DFT results

Crystal  Symmetry  System  Theory  Remark  Result
atomic N adlayer on the Ni/Si-terminated NiSi(010) surface (b < a < c)  -  slab area 1.16 × 10⁻¹⁴ cm² per cell  rev-vdW-DF2  not checked against measurements  average formation energy per adsorbate with respect to N2 gas, 0.9 adsorbates/nm² -1.04 eV; average formation energy per adsorbate with respect to N2 gas, 3.5 adsorbates/nm² -1.05 eV; average formation energy per adsorbate with respect to N2 gas, 5.2 adsorbates/nm² -1.02 eV; average formation energy per adsorbate with respect to N2 gas, 6.9 adsorbates/nm² -1.02 eV
appearance of F⁺ from gaseous TaF2(NH2) under electron impact (co-products: TaF(NH2) + 2 e⁻)  -  -  CCSD(T)//ωB97X-D3(BJ)  not checked against measurements; a ground state's spin is unsure  0 K thermochemical threshold energy 23.88 eV
[WO2(C2O4)(OH)(H2O)]- (solvent: water)  -  octahedral, singlet, ligand bound by 2 carboxyl O; ligand, in any protonation state: oxalate  B3LYP-D4/C-PCM with 12 explicit outer waters  a structure keeps a stray imaginary mode  mean coordination bond length ⟨W–O(carboxyl)⟩ 2.103 Å; mean distance from tungsten to its oxo oxygen atoms 1.755 Å; W–O(H) bond length (avg.) 1.885 Å; mean tungsten–oxygen distance for inner-sphere water ligands 2.288 Å; number of H-bonds donated to outer-shell waters 3; number of H-bonds accepted from outer-shell waters 7
the asymmetric 61.9° grain boundary (1 -5 5)/(-7 -1 1) (Σ17) in CsCl-type IrAl  -  -  DFT-r2SCAN  not checked against measurements  EGB 1.66 J/m²
gas-phase reaction TeCl2 → TeCl + Cl  -  -  PBE0-D3(BJ)  -  Te-Cl bond length to the leaving ligand in the reactant 2.319 Å; overall Wiberg-Mayer bond order between the leaving ligand and the rest of the complex 0.91; relaxed bond force constant k_relaxed for the bond that dissociates 239 N/m; Bader charge of the leaving ligand in the reactant -0.45 e; bond snapping energy (electronic, unrelaxed fragments) 279 kJ/mol
near-interfacial nitrogen vacancy in the SiO2/GaN(1-100) system  -  GaN side of interface 2, depth 1.8 Å, 4 Ga first neighbours  TASK  one site in one model; one charge is only metastable; the same calculation in HSE06 missed its lab check  ε(-1/-3) − E_VBM, GaN 4.33 eV
the gas-phase abstraction Pt(CH3)2(cod) + H → Pt(cyclo[CH2CH2CHCHCH2CHCHCH])(CH3)2 + H2  -  cod: 1,5-cyclooctadiene  ωB97X-D3(BJ)  -  entropy change from separated reactants to the transition state on the doublet potential energy surface at 298 K and 1 bar -90.0 J/(mol K); ΔZPE‡ (doublet, relative to separated reactants) -7.1 kJ/mol
the reaction cyclo[CCCHCHCHCH]* → CCHCHCHCHC* on Ru(10-15)  -  -  r²SCAN+rVV10//rev-vdW-DF2  not checked against measurements  reaction energy at infinite separation of the adsorbed species -0.74 eV
magnesium aluminum oxide spinel  Fd-3m  B_Mg  DFT-r2SCAN  -  net atomic charge of B from Bader analysis, defect charge state +1 2.40 e
the gas-phase reaction SiCl3(acac) → SiCl3 + acac  -  acac: acetylacetonato  ωB97M(2)//PBE0-D3(BJ)  not checked against measurements  bond dissociation enthalpy at 298 K 410.4 kJ/mol
a shorted capacitor of polar (Pca21) HfO2 (001) between N-ended ZrN(111) electrodes  -  8 cation planes thick, rock-salt ZrN strained to fit the film, abrupt single-domain model, polarization counted from cubic fluorite, planes counted from the interface that the polarization points away from  r²SCAN+rVV10  not checked against measurements; the electrode is strained by up to 6.9%; an electrode reconstructed  out-of-plane polar cation–anion displacement δz in cation plane 2 0.41 Å; out-of-plane polar cation–anion displacement δz in cation plane 3 0.34 Å; out-of-plane polar cation–anion displacement δz in cation plane 4 0.35 Å; out-of-plane polar cation–anion displacement δz in cation plane 5 0.35 Å; out-of-plane polar cation–anion displacement δz in cation plane 6 0.36 Å; out-of-plane polar cation–anion displacement δz in cation plane 7 0.37 Å
first transition state in the aqueous cleavage of the Si-O bond of Si(NH2)3-OSiH3 (a cluster model of silicon oxynitride) by HF2⁻  -  3 further explicit waters, etchant at 1 mol/L, associative path; at this point: Si-F forms  B3LYP-D4/C-PCM  -  Si–O(leaving group) distance 1.652 Å; absolute value of the imaginary frequency 106 1/cm; Si-F distance (forming bond) 2.491 Å; angle θ between the incipient bond and the bond to the leaving group (LG) 171 °
a-InGaZnO (In:Ga:Zn = 2:1:3)  -  Zn atom (bonded to 4 O; 3.58 Å from the defect) at interstitial H (charge +1; as a hydroxyl; nearest metals Ga at 2.4 Å, In at 2.6 Å, In at 2.7 Å, In at 2.8 Å and In at 3.1 Å)  HSE06 on r²SCAN geometries  such values missed their lab check; a learned potential made the glass  ⁶⁷Zn quadrupolar coupling constant C_Q -33.2 MHz
gas-phase reaction WO2(OtBu)2 → WO2(OH)(OtBu) + Me2C=CH2  -  -  transition-state theory on CCSD(T)//ωB97M-V  not checked against measurements  log10 k∞ (s⁻¹) at 200 °C -7.1; log10 k∞ (s⁻¹) at 300 °C -3.4; log10 k∞ (s⁻¹) at 400 °C -0.8
a-SiOC with 9% C and no H, with a single Al interstitial  -  charge state 0, averaged over cells  r²SCAN+rVV10 on r²SCAN geometries  not checked against measurements; the glass is a bond-switching model; charge or spin leaves the guest in some cells  migration energy barrier to a distance of 10 Å, referenced to the lowest site 3.12 eV
the 180° domain wall on (010) in polar orthorhombic (Pca21) Hf0.5Zr0.5O2  -  with the tetragonal pattern kept and the polar layers in register, cations ordered in planes that alternate along c, at +1% biaxial strain across the polar axis  HSE06 on r²SCAN+rVV10 geometries  not checked against measurements  computed band gap (of a single domain, on the supercell's k-mesh) 5.61 eV; computed band gap (with the walls, on the supercell's k-mesh) 5.50 eV; valence-band offset relative to a single domain 0.12 eV; conduction band edge energy referenced to the single-domain conduction band edge 0.02 eV
the aqueous conversion of [Ce(C2H3O2)2(H2O)6]⁺ (capped square antiprismatic, doublet, ligand bound by 3 carboxyl O) to [Ce(C2H3O2)2(H2O)6]⁺ (bicapped square antiprismatic, doublet, ligand bound by 4 carboxyl O)  -  ligand, in any protonation state: acetate  PBE0-D3(BJ)/SMD//B3LYP-D4 with no outer waters  not checked against measurements  standard Gibbs energy difference (products − reactants) at 25 °C 14.8 kJ/mol
SiH3 adsorbate on the Si termination of CoSi2(111) with an existing PF3 adlayer (1.8 PF3 nm⁻²)  -  slab area 1.12 × 10⁻¹⁴ cm² per cell  RPBE//rev-vdW-DF2  the same calculation in rev-vdW-DF2 missed its lab check on clean surfaces  formation energy relative to SiH4(g) and H2(g) -0.38 eV; change in E_ads with respect to the pristine surface (positive = less strongly bound) 0.08 eV
Rh(Cu) Σ11 (113)/[1-10] symmetric tilt grain boundary, fcc Rh host with Cu at the boundary  -  substituted for Rh where the boundary is most open, one solute atom per 0.84 nm² of grain boundary  DFT-r2SCAN  this method missed its lab check  segregation energy ΔE_seg from a bulk Rh substitutional site (negative if bound) -0.09 eV
F/NH-terminated β-Si3N4(0001) (6.0 F/nm², 6.0 NH/nm²)  -  ligand transfer F* + BCl3 → Cl* + BFCl2, which hands Cl to a top Si atom (originally bonded to 3 N and 1 F), periodic surface cell, 1.50 nm² in area  rev-vdW-DF2//r²SCAN+rVV10  r2SCAN+rVV10 missed its lab check on barriers  reaction barrier with respect to the adsorbed reactant 1.51 eV; TS energy relative to separated reactants 1.20 eV; Ea,rev (from the adsorbed products) 1.38 eV; overall barrier height with desorption, max(Ej − Ei) for state j after state i 1.51 eV
gaseous RhCp(PF3)  -  name: (cyclopentadienyl)(trifluorophosphine)rhodium  r²SCAN-D4//ωB97X-D3(BJ)  not checked against measurements  VDE (anion) 2.15 eV
the aqueous equilibrium [VOF3(HF)(H2O)] + HF ⇌ [VF5(H2O)] + H2O  -  -  PBE0-D3(BJ)/SMD//B3LYP-D4 with no outer waters  not checked against measurements, and ωB97M-V/SMD's mean absolute error on binding constants is 8.1 log units  log K value for the reaction at 25 °C -12.4
hydrolytic cleavage of the gallium–antimony bond of the GaSb model compound GaCl2(H2O)-SbH2 by H3O⁺ in aqueous acid  -  3 additional explicit water molecules, 1 M etchant, hydrolysis  ωB97M-V/C-PCM//B3LYP-D4  this method missed its lab check; includes the metal's uptake of water; the metal may hold too few waters  free energy of the pre-reaction complex with respect to the isolated reactants at 25 °C 39.9 kJ/mol; Gibbs energy of the first transition state relative to the separated reactants (2 H transfers, 25 °C) 102.7 kJ/mol; free-energy change at 25 °C from the separated reactants to the intermediate with the bond unbroken and no new group besides water on the metal 89.7 kJ/mol; Gibbs free energy of TS2 (Ga–Sb bond cleavage) relative to the separated reactants at 25 °C 94.8 kJ/mol; relative Gibbs energy of the post-reaction complex (25 °C, separated reactants as zero) 49.6 kJ/mol
gas-phase dissociation ZrCl(NMe2) → Zr(NMe2) + Cl  -  -  r²SCAN-D4//ωB97X-D3(BJ)  not checked against measurements; a ground state's spin is unsure  energy required to break the bond at T = 0 K 5.50 eV
vacancy of Se beside a vacancy of Se across the layer in free-standing monolayer GeSe (puckered)  -  -  rev-vdW-DF2  the same atoms are lower as another defect; its spin or shape changed in this method; such values missed their lab check  (0/1+) defect level above the top of the valence band -0.31 eV; (0/1+) defect level below the bottom of the conduction band 1.50 eV; ε(+1/0) − E_vac -5.02 eV
elementary step Ti(NH)I* → TiI* + NH* on TiN(100) with mixed N/Ti termination  -  -  r²SCAN+rVV10//rev-vdW-DF2  this method puts whole depositions too far uphill  reaction energy at infinite separation of the adsorbed species 2.38 eV
gas-phase dissociation AlCpH → AlH + Cp  -  -  B2GP-PLYP-D3(BJ)//ωB97X-D3(BJ)  not checked against measurements  energy required to break the bond at T = 0 K 2.15 eV
gaseous Ga(CH3)3  -  -  RPBE//r²SCAN+rVV10  only r2SCAN+rVV10 has a lab check's verdict  dimerisation energy per dimer formed, with bound dimers negative 0.30 eV
CH2OH* dissociation to HCHO* + H* at the (110) surface of tungsten  -  -  r²SCAN+rVV10//rev-vdW-DF2  the same calculation in rev-vdW-DF2 missed its lab check  Ea from the adsorbed reactant 0.56 eV
alpha-quartz silicon dioxide  -  S_O-Cu_i complex, charge +1, atom: Cu with 3 O at 1.97 to 2.30 Å and 1 S at 2.13 Å, part of the defect  DFT-r2SCAN  -  ground-state Bader charge of Cu 0.63 e
fragmentation of surface-bound MoO2(HBr)NBr into surface-bound MoO2NBr and HBr on the (001) face of beta-Mo2N terminated by molybdenum and nitrogen  -  -  RPBE//rev-vdW-DF2  this method puts whole depositions too far uphill  reaction energy at infinite separation of the adsorbed species -0.06 eV
cubic tantalum metal  Im-3m  Ge solute substituting for Ta at the edge dislocation with Burgers vector 1/2⟨111⟩, 1/2⟨111⟩(110) slip system, dislocation line along ⟨112⟩, one defect every 8.0 Å along the dislocation  DFT-PBEsol  the same calculation in r2SCAN missed its lab check  binding energy to the dislocation (positive = attractive) 0.82 eV